transition-state theory on rev-vdW-DF2//r2SCAN+rVV10 (no better than guessing on published processes) predicts that the initial uptake of Hf(NO3)4 with no inhibitor on Cu2O(100) representing native copper oxide (bridging OH density 5.6 nm⁻²) versus a-SiO2 (OH density 4.1 nm⁻²) (precursor gas at 10 Pa) (remark: this method missed its lab check on sticking probabilities; first steps on ideal surfaces, not a film's selectivity; one patch of a glass that a learned potential made; the slab has a lower form; this approach missed its lab check on selectivity) has a log10 of the uptake rate on oxidised Cu over that on SiO2 (150 °C) of 4.7, a log10 of the uptake rate on oxidised Cu over that on SiO2 (250 °C) of 5.0 and a log10 of the uptake rate on oxidised Cu over that on SiO2 (350 °C) of 5.1.